Simulation summary

Compound	Symmetry	Case	Functional	Density of states within about 0.4 eV of the Fermi level [states/eV per atom]
ordered W₀.₃₇₅Mo₀.₆₂₅	P4mm	neutral H interstitial, 32-site supercell	optPBE-vdW	0.638